* YPo in R-3m: r2SCAN meta-GGA enthalpy of formation -1.14 eV/atom
* ordered In0.5Ga0.5BP2 in P1: DFT (PBEsol) enthalpy of formation -0.06 eV/atom
* MgPb5Se2Te4 in P3m1: rev-vdW-DF2 (remark: doubtful: it includes the strain energy of another functional's geometry) enthalpy of formation -0.37 eV/atom
* YIr2B2 in Fddd: DFT (PBEsol) enthalpy of formation -0.74 eV/atom
* CsVCl6 in R-3m: DFT (PBEsol) enthalpy of formation -1.31 eV/atom
* LaMn2Si2C in P4/mmm, ferromagnetic configuration: DFT (PBEsol) enthalpy of formation -0.54 eV/atom
* Pt5NiSi6 in C2/m: BEEF-vdW (remark: doubtful: it includes the strain energy of another functional's geometry) enthalpy of formation -0.39 eV/atom
* TiFe3PtNi in Amm2: MACE-MPA-0 (machine-learned potential) enthalpy of formation -0.25 eV/atom
* Re4Fe2PdNi3 in P4mm: MACE-MPA-0 (machine-learned potential) enthalpy of formation 0.15 eV/atom
* Cu3FePdNi3 in P4mm: DFT (PBEsol) enthalpy of formation 0.02 eV/atom
* Sc5Al3C in P63/mcm: PET-OMAD-S (machine-learned potential) enthalpy of formation -0.40 eV/atom
* CsLuO2 in R-3m: MACE-MPA-0 (machine-learned potential) enthalpy of formation -2.80 eV/atom
* indium nitride in F-43m: rSCAN enthalpy of formation -0.08 eV/atom; vs measured: InN (P63mc): formation enthalpy = -4.8 kcal/mol, or -0.104 eV/atom (298 K)
* ordered Ge4BiAs0.5P1.5 in Pm: MACE-MPA-0 (machine-learned potential) enthalpy of formation 0.16 eV/atom
* ordered Sr0.5Ca0.5As2 in C2/m: DFT (PBEsol) enthalpy of formation -0.64 eV/atom
* WCoCu in I4mm: r²SCAN+rVV10 enthalpy of formation 0.35 eV/atom
* B2PN in I-42d: DFT (PBEsol) enthalpy of formation -0.52 eV/atom
* Pb2SnZrO6 in P4/mmm: MACE-MPA-0 (machine-learned potential) enthalpy of formation -2.02 eV/atom
* RbPtF6 in R-3m: optPBE-vdW enthalpy of formation -1.89 eV/atom
* GePb10C3 in R3m: SOGGA (remark: doubtful: it includes the strain energy of another functional's geometry) enthalpy of formation 0.91 eV/atom
* Pt8Zr in I4/mmm: DFT (PBEsol) enthalpy of formation -0.51 eV/atom
* Ag2MnSiSSe3 in Cm: DFT (PBEsol) enthalpy of formation -0.28 eV/atom
* 1T-hafnium disulfide: PET-MAD-S 1.6 (machine-learned potential) (remark: doubtful: it includes the strain energy of another functional's geometry) enthalpy of formation -1.84 eV/atom
* Zr2PdSi2 in P4/mbm: BEEF-vdW enthalpy of formation -0.90 eV/atom
* ZrVS2Se2 in P-6m2: r²SCAN+D3(BJ) enthalpy of formation -1.12 eV/atom
* Ba4Hf3RuO12 in P4/mmm: r2SCAN meta-GGA enthalpy of formation -3.32 eV/atom
* CuAgAl2Te4 in P1: PET-MAD-S 1.6 (machine-learned potential) enthalpy of formation -0.39 eV/atom
* Pt5InGe in P4/mmm: PET-OMAD-S (machine-learned potential) enthalpy of formation -0.40 eV/atom
* CoNi3Al4 in P4/mmm: rVV10 enthalpy of formation -0.64 eV/atom
* InHF2 in P63/mmc: DFT (PBEsol) enthalpy of formation -1.61 eV/atom
* Fe6Ga2N in P4/mmm: DFT-LDA (remark: doubtful: it includes the strain energy of another functional's geometry) enthalpy of formation -0.28 eV/atom
* Y3NiZn2Al3 in P-62m: HSE06 hybrid DFT (remark: doubtful: it includes the strain energy of another functional's geometry) enthalpy of formation -0.60 eV/atom